{"compound": "wurtzite aluminium nitride", "system": "H–vacancy complex (Hᵢ–v_N), charge -2, Cs symmetry", "method": "HSE06 at r²SCAN's lattice", "average H–Al bond length over 2 bonds to the defect H [Å]": 1.628}